r²SCAN run on Zr-Ni-Sn compound Zr2Ni2Sn (P4_2/mnm, No. 136) finished: resistivity times mean free path along worst axis = 30.7 ×10⁻¹⁶ Ω m²